Simulation summary

r²SCAN+rVV10 gives the band of the rock of CH3 bonded to Si (mixed with the symmetric Si-O stretch of O bonded to two Si; the highest in wavenumber of 3 such; 2 modes per cell) at the reacting site after the step O-H* + O-SiMe2(NMe2)* → (O)2SiMe2* + HNMe2 (earlier: SiMe2(NMe2)2 binds at O-H and loses NMe2 as HNMe2) on amorphous SiO2 surface model (OH coverage = 4.1 nm⁻²) (cell area 1.5 nm²) (remark: such values missed their lab check in r2SCAN+rVV10; one small patch, and a learned potential made the glass; the product may have lower forms) a harmonic wavenumber of the band's lowest mode of 872 cm-1 and a harmonic wavenumber of the band's highest mode of 877 cm-1.